Computed values

Calculations on CoAl$_7$ [P2/m, monoclinic] with MEAM (force field) yield an average volume per atom of 15.3 Å3/atom. With r2SCAN+D4, we obtain for ordered In$_{1.5}$Al$_{0.5}$O$_3$ [Cm, monoclinic] an average volume per atom of 12.0 Å3/atom.